When La₂SnO₅ (Pnma) is calculated with r2SCAN meta-GGA, the elastic constant (C11) is 191 GPa, the elastic constant (C12) is 105 GPa, the elastic constant (C13) is 92.1 GPa, the elastic constant (C22) is 256 GPa, the elastic constant (C23) is 126 GPa and the elastic constant (C33) is 212 GPa.

When C14H12O5S (P-1) is calculated with r2SCAN+rVV10, the elastic constant (C44) is 3.0 GPa, the elastic constant (C55) is 3.3 GPa, the elastic constant (C66) is 2.9 GPa, the elastic constant (C14) is 0.3 GPa, the elastic constant (C15) is -0.2 GPa and the elastic constant (C16) is -2.7 GPa.

We ran r2SCAN+rVV10 on Ca4Bi2Te (I-42d) and found that its elastic constant (C11) is 82.2 GPa, its elastic constant (C12) is 19.2 GPa, its elastic constant (C13) is 18.8 GPa, its elastic constant (C33) is 76.7 GPa, its elastic constant (C44) is 20.0 GPa and its elastic constant (C66) is 22.4 GPa.

When C₈H₉NO₃ (P1̄) is calculated with r2SCAN+rVV10, the elastic constant (C44) is 5.3 GPa, the elastic constant (C55) is 19.5 GPa, the elastic constant (C66) is 9.0 GPa, the elastic constant (C14) is 0.4 GPa, the elastic constant (C15) is -14.4 GPa and the elastic constant (C16) is -5.0 GPa.

When Ta₅Rh₄Pt (P4/mmm) is calculated with r2SCAN meta-GGA, the elastic constant (C11) is 424 GPa, the elastic constant (C12) is 152 GPa, the elastic constant (C13) is 185 GPa, the elastic constant (C33) is 435 GPa, the elastic constant (C44) is 122 GPa and the elastic constant (C66) is 35.4 GPa.

When YMgAu₂ (Fm3̄m) is calculated with r2SCAN meta-GGA, the elastic constant (C11) is 124 GPa, the elastic constant (C12) is 76.8 GPa and the elastic constant (C44) is 18.8 GPa.

We ran r2SCAN+U on ZnFeCrO₄ (Imma) and found that its elastic constant (C44) is 91.2 GPa, its elastic constant (C55) is 88.3 GPa and its elastic constant (C66) is 56.3 GPa.

When Sr3Ni2Zn4 (C2/m) is calculated with r2SCAN meta-GGA, the elastic constant (C44) is 16.4 GPa, the elastic constant (C55) is 16.8 GPa, the elastic constant (C66) is 19.5 GPa, the elastic constant (C15) is -1.6 GPa, the elastic constant (C25) is -6.2 GPa and the elastic constant (C35) is -1.6 GPa.

We ran r2SCAN meta-GGA on LaGa₃ (P6₃/mmc) and found that its elastic constant (C11) is 113 GPa, its elastic constant (C12) is 44.1 GPa, its elastic constant (C13) is 45.2 GPa, its elastic constant (C33) is 131 GPa and its elastic constant (C44) is 57.8 GPa.

When K₂Zn₃O₄ (C2/c) is calculated with r2SCAN meta-GGA, the elastic constant (C11) is 91.5 GPa, the elastic constant (C12) is 30.8 GPa, the elastic constant (C13) is 39.4 GPa, the elastic constant (C22) is 98.8 GPa, the elastic constant (C23) is 52.5 GPa and the elastic constant (C33) is 119 GPa.

We ran r2SCAN meta-GGA on Ag₆InGa₈ (R3̄) and found that its elastic constant (C11) is 90.3 GPa, its elastic constant (C12) is 74.9 GPa, its elastic constant (C13) is 58.8 GPa, its elastic constant (C33) is 87.7 GPa, its elastic constant (C44) is 20.7 GPa and its elastic constant (C14) is 4.5 GPa.

We ran r2SCAN meta-GGA on La₂Al₃Si₄ (Cmce) and found that its elastic constant (C11) is 115 GPa, its elastic constant (C12) is 51.4 GPa, its elastic constant (C13) is 49.9 GPa, its elastic constant (C22) is 155 GPa, its elastic constant (C23) is 53.2 GPa and its elastic constant (C33) is 136 GPa.